compound  space group  system  measured  method  result
trigonal Zr3Sn2C2  #164  -  -  r2SCAN  magnetic moment 0.00 μB per atom
orthorhombic Ag2SnTeSe2  #36  -  -  r2SCAN+rVV10  formation energy -0.20 eV per atom
MoAs23Te24Se24  P1  -  -  r2SCAN+rVV10  largest atomic moment 1.94 μB; magnetisation 0.00 T; lead of parallel spins over the best other order -3 meV per magnetic atom
rhombohedral AcWN3  #161  -  -  r2SCAN  formation energy -1.20 eV per atom
orthorhombic aluminum oxyhydroxide  #62  -  -  a learned potential, on slabs that it relaxed and DFT didn't  mean surface energy of the equilibrium shape, from slabs that a learned potential relaxed and DFT didn't 0.90 J/m²; share of the equilibrium shape on its main form of face, from slabs that a learned potential relaxed and DFT didn't 71 %; flatness of the equilibrium shape, from slabs that a learned potential relaxed and DFT didn't 1.01; elongation of the equilibrium shape, from slabs that a learned potential relaxed and DFT didn't 2.26; sphericity of the equilibrium shape, from slabs that a learned potential relaxed and DFT didn't 0.82
tetragonal SrLa2Sc2Al2SiO12  #142  -  -  an estimate of Ce³⁺'s light (r2SCAN+U ΔSCF and a learned potential's force constants)  estimated Stokes shift of Ce³⁺ 0.34 eV; estimated width of each of Ce³⁺'s two emission bands at 300 K 253 meV
monoclinic Cu16B16PoS31  #3  -  -  r2SCANh  computed band gap with spin-orbit coupling 2.19 eV; density 4.33 g/cm³; energy above competing phases 32 meV/atom
rhombohedral (COS)(CO2)7  #146  (2-1-13) surface plane  -  r2SCAN+rVV10  surface energy 0.12 J/m²
rhombohedral AlCr2VO6  #146  -  -  r2SCAN  formation energy -2.68 eV per atom
orthorhombic CdInCl3  #62  -  -  r2SCAN+rVV10  magnetic moment 0.00 μB per atom
trigonal Ba2CaTe3  #164  -  -  r2SCAN+rVV10  computed band gap 1.79 eV
triclinic Na6Ba3Zr26N39  #1  -  -  r2SCAN  magnetic moment 0.00 μB per atom
HfPd  Pnma  -  -  r2SCAN  density 12.79 g/cm³; energy above competing phases 18 meV/atom; cohesive energy 5.90 eV/atom; states at Fermi level 0.68 per eV per atom
KZr4O3  R-3m  -  -  r2SCAN  magnetic moment 0.00 μB per atom
hollandite TiO2  I4/m  -  TiO2 (phase not stated): formation enthalpy -944.7 kJ/mol (298 K)  r2SCAN+U  formation energy -3.24 eV per atom
ZnBe2N2  R-3m  -  -  r2SCAN  shear modulus 50 GPa; Young's modulus 136 GPa
monoclinic La5V2O12  #5  -  -  r2SCAN+U  volume 15.1 Å³ per atom
monoclinic Nd4SmTbTa2N8  #12  -  -  r2SCAN  shear modulus 108 GPa; Young's modulus 269 GPa
tetragonal Fe4Co5Ge2  #115  -  -  r2SCAN  largest atomic moment 3.05 μB; magnetisation 1.66 T; size of the spin polarisation at Fermi level 52 %; lead of parallel spins over the best other order 26 meV per magnetic atom
tetragonal InB3P4  #121  -  -  r2SCAN  electronic permittivity by r2SCAN 10.50
rhombohedral molybdenum(III) oxide  #167  -  -  r2SCAN+U  magnetic moment 0.00 μB per atom
triclinic (C16H17ONSe)(C16H17O2N)  #1  -  -  r2SCAN+D4  density 1.47 g/cm³; energy above competing phases 186 meV/atom
tetragonal Li2Ti2As2O  #139  -  -  r2SCAN  formation energy -1.46 eV per atom
NiCuBe2  Fm-3m  -  -  r2SCAN  magnetic moment 0.00 μB per atom
orthorhombic Mn2Ir3PdAu  #65  -  -  r2SCAN  density 15.99 g/cm³; energy above competing phases 56 meV/atom; cohesive energy 5.33 eV/atom; states at Fermi level 0.45 per eV per atom
tetragonal ordered Hg0.25Cd0.75Te  #121  -  -  r2SCAN+rVV10  elongation of the equilibrium shape 1; flatness of the equilibrium shape 1; share of the equilibrium shape on its main form of face 66 %; mean surface energy of the equilibrium shape 0.34 J/m²; formation energy of a 5 nm particle -0.326 eV per atom; sphericity of the equilibrium shape 0.91
Ni26Bi15S16  P1  -  -  r2SCAN+rVV10  formation energy -0.30 eV per atom
tetragonal CsSc6Fe2Os2Te2  #123  -  -  r2SCAN  volume 24.1 Å³ per atom
rhombohedral MgV2F12  #148  -  -  r2SCAN+U+rVV10  density 3.28 g/cm³; energy above competing phases -24 meV/atom
Sc8C4S2IBr  Pmm2  -  -  r2SCAN  shear modulus 71 GPa; Young's modulus 174 GPa
TeSe2  C2  -  -  r2SCAN  magnetic moment 0.00 μB per atom
rhombohedral Pb4Zr9N6  #166  -  -  r2SCAN  magnetic moment 0.00 μB per atom